{"formula": "AlP (F-43m) with Be on 6.25% of the Al sites (1.5×10²¹ cm⁻³)", "case": "periodic array of neutral dopants, at the undoped r2SCAN lattice, no spin-orbit coupling", "xc": "HSE06 on r²SCAN geometries", "remark": "this method missed its lab check", "rigid-band m*_opt of the dopant-free host at matched hole concentration [m_e]": 0.638, "unscreened intraband plasma energy ħω_p of the dopant-free host with the Fermi level rigidly shifted to the same hole density [eV]": 1.81}
{"formula": "In-Zn-O in the amorphous phase (In:Zn at. ratio 5:1)", "case": "O atom (bonded to 3 In and 1 Zn; 3.05 Å from the defect) at interstitial H (charge -1; as H on metal; nearest metals In at 1.7 Å, In at 1.8 Å, In at 2.7 Å, Zn at 3.4 Å and Zn at 3.6 Å)", "xc": "LAK on r²SCAN geometries", "remark": "such values missed their lab check; a learned potential made the glass; usually not the lowest form at this charge", "¹⁷O quadrupole coupling C_Q (eQV_zz/h) [MHz]": 1.75}
{"formula": "unmodified titanium (0001)", "case": "ordered monolayer of the carboxylic acid C13H26O2 (R-COOH → RCOO* + ½ H2, R = dodecyl), grafting density 3.85 molecules/nm², 2 per simulation cell", "xc": "rev-vdW-DF2", "remark": "not checked against measurements; r2SCAN+rVV10's magnetism here may be an artefact; a carboxylate has bent over, and binds through its carbon too; without spin, though the layer may be magnetic", "monolayer formation energy per molecule from the uncoated substrate and the vapor (negative values favorable) [eV]": -5.86, "monolayer formation energy per unit area from the uncoated surface and the gas (negative if favourable) [eV/nm²]": -22.5}
{"formula": "a single V adatom on monolayer 1T-SnS2", "xc": "HSE06+D3(BJ)//r²SCAN+rVV10", "remark": "the same calculation in r2SCAN+rVV10 missed its lab check on metal adatoms; the program warned about an electronic state; may depend on the cell and k-mesh", "Eb of the adatom relative to the free atom (negative = bound) [eV]": -4.157}
{"formula": "isolated In adatom on siloxane-terminated α-quartz SiO2(0001)", "xc": "DFT (PBEsol)", "remark": "the same calculation in r2SCAN+rVV10 missed its lab check on barriers", "lowest-barrier direction's hop activation energy [eV]": 0.057}
{"formula": "Mo(110)/bcc-Ta(110) (coincidence interface, interfacial solute: Ag)", "case": "solute coverage 1 atom per 0.63 nm², 9:8 coincidence cell, 19.5° rotation, Ta strained 1.1% and 1.1%", "xc": "RPBE", "remark": "not checked against measurements; an idealized interface, with no sites tried inside the Ta; an atom of the conductor has entered the other material", "min E_seg vs. substitutional solute in bulk Mo (E_seg < 0: segregation favored) [eV]": -0.53}
{"formula": "monoclinic HfO2", "sg": "P21/c", "case": "Nb on Hf's site next to interstitial H, charge +1, spin 1/2, about C1 symmetry, nucleus: Nb with 7 O at 2.05 to 2.20 Å and 1 H at 2.33 Å, part of the defect and with the most spin", "xc": "hybrid DFT (HSE06)", "remark": "not checked against measurements", "nuclear quadrupole coupling constant for niobium-93 [MHz]": -82.6, "nuclear quadrupole coupling asymmetry η": 0.50}
{"formula": "reaction Ti(CH3)2Cp2(g) + SiH4(g) → TiSi(s) + 16/7 CpH(g) + 2 H2(g) + 4/7 CH4(g)", "xc": "rev-vdW-DF2", "remark": "this method missed its lab check, putting depositions too far uphill", "reaction energy without zero-point or thermal corrections [eV]": 0.50, "reaction free energy at 200 °C with each gas at 1 bar [eV]": -1.43, "reaction free energy at 300 °C with each gas at 1 bar [eV]": -1.79, "reaction free energy at 400 °C with each gas at 1 bar [eV]": -2.16}
{"formula": "hexagonal B2 Hf1", "sg": "P6/mmm, No. 191", "case": "interstitial tantalum (Ta_i)", "xc": "RPBE on r²SCAN geometries", "remark": "not checked against measurements; may not be converged with the cell's size; it pushes an atom of B off its site", "heat of solution of Ta from bulk tantalum [eV]": 13.91}
{"formula": "Sb_Si at the coincidence-site interface between C54 TiSi2(001) and TiN(111) terminated by N", "case": "one solute per 1.38 nm² of interface, 7:19 surface-cell match, rotation angle 4.2°, TiN under -3.1% and -3.6% in-plane strain, a shortest, c longest", "xc": "DFT (PBEsol)", "remark": "the same calculation in r2SCAN missed its lab check; an idealized interface, with no sites tried inside the TiN; the conductor would break within itself first; the fracture surfaces are metastable", "Rice-Wang change in work of separation per solute atom, solute on the TiSi2 fracture surface (negative if embrittling) [eV]": -1.13}
{"formula": "shorted capacitor of polar (Pca21) Hf0.5Zr0.5O2 (001) on Ti-ended TiN(111) and under Pd(111)", "case": "8 cation planes thick, ordered alloy, rock-salt TiN and fcc Pd strained to fit the film, abrupt single-domain model, polarization counted from cubic fluorite, polarized away from the top interface, at the interface that the polarization points toward", "xc": "r²SCAN+rVV10", "remark": "not checked against measurements; the top electrode is strained by up to 5.4%; the film became distorted at an interface; the film reconstructed here", "areal density of O(film)–Ti(electrode) contacts [per nm²]": 22.7, "shortest contact distance between film O and electrode Ti atoms [Å]": 2.08, "average O(film)–Ti(electrode) contact distance [Å]": 2.18, "areal density of Hf(film)–Ti(electrode) contacts [per nm²]": 11.4, "shortest contact distance between film Hf and electrode Ti atoms [Å]": 2.87, "average Hf(film)–Ti(electrode) contact distance [Å]": 3.21}
{"formula": "BPSG dielectric containing three boron and two phosphorus atoms per 14 silicon atoms (represented by Si28B6P4O75)", "case": "reaction B-O + CH3OH → B-OCH3 + H-O of one molecule with one B-O bond, single site picked for low TS energy, d(B–O) = 1.38 Å, attacked B coordination 3 O, leaving O coordination 1 B + 1 Si, ∠B–O–Si = 127°", "xc": "r²SCAN+rVV10", "remark": "not checked against measurements; the glass is a bond-switching model", "reactant complex energy with respect to the isolated molecule and the empty glass [eV]": -0.68}